Simulation summary

ωB97M-V//ωB97X-D3(BJ) run on reaction MoOCl(OH)(g) + e⁻ → MoO(OH)(g) + Cl⁻(g) (remark: not checked against measurements) finished: thermochemical threshold energy at 0 K = 0.76 eV
PBE0-D3(BJ)//ωB97X-D3(BJ) run on product complex of the gas-phase ligand exchange IrF6 + SiH3N(CH3)2 → Ir(N(CH3)2)F5 + SiH3F, on the quartet potential energy surface (remark: not checked against measurements; strong spin-orbit coupling is left out) finished: enthalpy at 298 K relative to the separated reactants = -242.9 kJ/mol
r2SCAN+rVV10 run on hydroxylated α-Al2O3(0001) with a bridging OH density of 15.3 nm⁻², band of the symmetric Si-H stretch of SiH3 bonded to O (one mode per cell) at the reacting site after the step O-H* + SiH3(NSi2H6) → O-SiH3* + disilazane, in-plane cell area of 1.4 nm² (remark: the product may have lower forms) finished: mean length of the stretching bonds = 1.486 Å, Cartesian force constant between the bond's two atoms (along the bond) = 16.0 eV/Å²
PBEsol run on clean GaN(0001)-2×2 with Ga adatoms, band of the antisymmetric stretch of H bonded to two Ga (mixed with the symmetric stretch of H bonded to two Ga; one mode per cell) at the reacting site after the step H2(g) → H* + H* (at an adatom and the nearest rest atom (bare Ga and bare Ga)), in-plane cell area of 1.0 nm² (remark: not checked against measurements; the product may have lower forms) finished: infrared intensity (per cell, field normal to the surface) = 10 km/mol
PBEsol + Boltzmann transport with a constant relaxation time run on permingeatite (Cu3SbSe4), relaxed using the r2SCAN functional (remark: the same calculation in r2SCAN missed its lab check on Hall coefficients for a constant mean free path) finished: ordinary weak-field Hall coefficient at 295 K (negative if electron-like) (field along a) = 7.07 ×10⁻¹⁰ m³/C, ordinary weak-field Hall coefficient at 295 K (negative if electron-like) (field along c) = -2.36 ×10⁻¹⁰ m³/C, ordinary weak-field Hall coefficient at 295 K (negative if electron-like) (averaged over directions) = 3.93 ×10⁻¹⁰ m³/C
r2SCAN run on amorphous In-Ga-Zn-O (In:Ga:Zn = 2:1:3), In atom (neighbours O at 2.11, 2.19, 2.22, 2.23, 2.24 and 2.35 Å; nearest metal Ga at 3.00 Å; 6.24 Å from the defect) at an O vacancy holding one H (charge 0; as H on metal; the missing O was bonded to 3 In and 1 Zn; nearest metals In at 2.0 Å, In at 2.1 Å, Zn at 2.4 Å, Zn at 3.2 Å and Zn at 3.2 Å) (remark: not checked against measurements; a learned potential made the glass; it may ionize in a larger cell; this method's Ga and In couplings were 30 to 70% too small in two measured radicals; the isotropic part lacks core polarization; this form is never the stable one in HSE06) finished: isotropic ¹¹⁵In hyperfine coupling = 75.3 MHz, principal ¹¹⁵In hyperfine value (smallest in size) = 75.1 MHz, principal ¹¹⁵In hyperfine value (middle in size) = 75.2 MHz, principal ¹¹⁵In hyperfine value (largest in size) = 75.5 MHz
RPBE run on Mo_4/CoSi2(111) (bare, Si-Co-Si-terminated), adsorbed without reacting with the surface (remark: the same calculation in r2SCAN+rVV10 missed its lab check; the flat form isn't level) finished: energy of the heaped or upright form less the flat-lying form = 0.12 eV
HSE06 on r2SCAN geometries run on InGaZnO4 (amorphous, low density, 4.75 g/cm³), In atom (bonded to 5 O; 2.84 Å from the defect) at an O vacancy (charge +2; the missing O was bonded to 2 In and 1 Ga; nearest metals Ga at 2.0 Å, In at 2.4 Å, Zn at 2.8 Å, Ga at 2.8 Å and In at 2.8 Å) (remark: such values missed their lab check, which had only other elements; a learned potential made the glass; includes a lasting rearrangement of the glass) finished: quadrupole coupling C_Q of ¹¹⁵In = 380 MHz
RPBE//r2SCAN+rVV10 run on Ru(0001) with a 0.25 ML p(2×2) O overlayer in hcp hollow sites, reaction Ru(EtCp)2 → Ru(EtCp)* + EtCp* (dissociative adsorption), A = 1.01 nm² per surface cell (remark: not checked against measurements) finished: adsorption energy before reaction (negative if bound) = 0.52 eV, reaction energy (from the separated reactants to the product) = 1.92 eV, reaction energy (from the separated reactants to the product, at the best site found) = 1.61 eV
ωB97M-V//ωB97X-D3(BJ) run on dissociation of gaseous MoO2(OH)⁺ into MoO(OH) and O⁺ (remark: not checked against measurements) finished: dissociation energy at 0 K = 10.89 eV
r2SCAN run on germanium (Fd-3m, #227), under [110] uniaxial tensile stress finished: strain energy (at 1% tensile strain) = 1.0 meV/atom, strain energy (at 2.5% tensile strain) = 5.9 meV/atom, strain energy (at 5% tensile strain) = 21.9 meV/atom, strain energy (at 7.5% tensile strain) = 46.4 meV/atom, strain energy (at 10% tensile strain) = 77.6 meV/atom, strain energy (at 12.5% tensile strain) = 113.5 meV/atom
r2SCAN run on zinc telluride (F-43m, #216), F on Te's site at the intrinsic stacking fault on (111), q = +1 finished: Bader charge of F (on the site nearest the fault plane) = -0.79 e, distance from F to its nearest atom (on the site nearest the fault plane) = 2.006 Å, Bader charge of F (far from the fault) = -0.79 e, distance from F to its nearest atom (far from the fault) = 2.003 Å
transition-state theory on optB88-vdW//r2SCAN+rVV10 run on amorphous SiO2 with 4.1 OH per 100 Å² of surface, reaction O-H* + Ru(EtCp)(dmpd) → O-Ru(EtCp)* + Hdmpd (Ru(EtCp)(dmpd) = (2,4-dimethylpentadienyl)(ethylcyclopentadienyl)ruthenium) at a full inhibitor layer of trimethoxy(propyl)silane (bound by Si(nPr)(OMe)3 + H* → SiC5H13O2* + CH4O; 2.8 per nm²), less one molecule per cell,, 1.45 nm² periodic slab, gas held at 10 Pa (remark: not checked against measurements; one patch of a glass that a learned potential made; the slab has a lower form; with estimated vibrations) finished: log10 of the net rate per site in s⁻¹, ignoring competing reactions (150 °C) = -9.3, log10 of the net rate per site in s⁻¹, ignoring competing reactions (250 °C) = -6.6, log10 of the net rate per site in s⁻¹, ignoring competing reactions (350 °C) = -4.7
rev-vdW-DF2 with HSE06 band edges run on tetragonal barium metatitanate (P4mm, #99), Al on the Ba site (Al_Ba), chemical potentials referenced to the elemental phases (remark: the perfect host is probably unstable at 0 K; not checked against measurements) finished: formation energy with Fermi level in mid gap = 1.80 eV, most stable charge with Fermi level in mid gap = 1 e
r2SCAN+rVV10 run on pseudomorphic Zn overlayer on Ta(110), 3 monolayers finished: work function = 4.60 eV, shortest distance from the first layer to substrate Ta = 2.74 Å, Bader charge per atom of the first layer = -0.22 e, magnitude of the top layer's Hirshfeld spin moment per atom = 0.00 μB
HSE06 on r2SCAN geometries run on amorphous In-Ga-Zn-O (In:Ga:Zn = 2:1:1), O atom (neighbours In at 2.09 Å (which has 5 O), In at 2.16 Å (6 O), Zn at 2.33 Å (5 O), In at 2.38 Å (6 O); 2.59 Å from the defect) at interstitial H (charge -1; as H on metal; nearest metals Ga at 1.6 Å, Zn at 2.4 Å, In at 2.7 Å, In at 3.3 Å and In at 3.3 Å) (remark: such values missed their lab check; a learned potential made the glass; usually not the lowest form at this charge) finished: quadrupole coupling C_Q of ¹⁷O = 3.79 MHz, field-gradient asymmetry η = 0.56
ωB97X-D3(BJ) run on gaseous Al(NMe2)3⁻, doublet, anion of: tris(dimethylamido)aluminium (remark: the ion is at best metastable) finished: zero-point energy = 6.637 eV
r2SCAN+rVV10 on rescaled r2SCAN geometries run on elemental rhodium (Fm-3m, #225), I trapped at a vacancy, relative to the vacancy-free host, I adjacent to 12 Rh, HI as I source and H2 as by-product (remark: not checked against measurements) finished: solution energy (without zero-point energy) = 2.32 eV, solution energy (with zero-point energy from r2SCAN) = 2.33 eV
a collision-limit estimate on CCSD(T)//PBE0-D3(BJ) run on gas-phase reaction AsH2Br → AsH2 + Br (remark: not checked against measurements) finished: log10 of an upper bound on the high-pressure rate constant in s⁻¹ (200 °C) = -11.4, log10 of an upper bound on the high-pressure rate constant in s⁻¹ (300 °C) = -6.7, log10 of an upper bound on the high-pressure rate constant in s⁻¹ (400 °C) = -3.3
r2SCAN run on near-interface hydrogen interstitial in Al2O3/4H-SiC(0001), 1.2 Å into the amorphous Al2O3 from interface 1, the Si face, (0001), of 4H-SiC against Al2O3, bonded to 1 O at charge +1, bonded to 2 Al at charge -1, Fermi level at the VBM of 4H-SiC, against H2 molecules (remark: one site in one model; includes a wider rearrangement of the stack; not checked against measurements) finished: formation energy (charge +1) = -1.61 eV
HSE06 on r2SCAN+rVV10 geometries run on Sc-doped monoclinic Hf0.5Zr0.5O2 (P21/c) with Sc on 6.25% of cation sites and charge-compensating vacancies on 1.56% of O sites, -2% biaxial strain relative to the polar phase's (111) plane, lowest-energy orientation for this phase, one Hf15Zr15Sc2O63 SQS cell (remark: not checked against measurements; the monoclinic phase is strongly distorted) finished: calculated band gap (counting any defect levels) = 5.35 eV
rev-vdW-DF2 run on CH2CNCH2 surface species on a NiSi2(111) slab with silicon termination finished: net Bader charge on the adsorbate = -1.29 e, work function change on adsorption (one adsorbate per 1.15 nm²) = -0.07 eV, highest harmonic wavenumber of the adsorbate = 3008 cm-1
r2SCAN ΔSCF on r2SCAN+rVV10 geometries run on hydroxylated m-HfO2(-111) with terminal and bridging OH coverages of 2.3 and 2.3 nm⁻², C atom (in C12H15HfO; bonded to 3 H and C; one of 2 alike) of the adsorbed product of the step O-Hf(MeCp)2(OMe)* + H2O → O-Hf(MeCp)2(OH)* + MeOH (earlier: Hf(MeCp)2Me(OMe) binds at O-H and loses Me as CH4), surface coverage 0.76 nm⁻² (remark: its lab check passed, but had no case like this; the product may have lower forms) finished: core-level C 1s binding energy (from the vacuum level of the adsorbate-free surface, calibrated to one measured line) = 290.34 eV
HSE06 ΔSCF on r2SCAN geometries run on amorphous In-Ga-Zn-O (In:Ga:Zn = 1:1:2), O atom (of a hydroxyl; neighbours Zn at 1.89 Å (which has 4 O), Zn at 1.94 Å (4 O), In at 2.29 Å (6 O); H at 1.002 Å; 1.0 Å from the defect) at interstitial H (charge -1; as a hydroxyl; nearest metals Zn at 2.6 Å, Zn at 2.6 Å, Ga at 2.6 Å, Ga at 2.6 Å and In at 2.9 Å) (remark: a learned potential made the glass; metals trap two of the electrons, and in HSE06 such forms are almost never as stable as charge +1; includes a lasting rearrangement of the glass; without the cell's charged background, about 0.2 eV higher per unit of positive charge) finished: core-level O 1s binding-energy shift (relative to its element's mean in the defect-free film) = 1.17 eV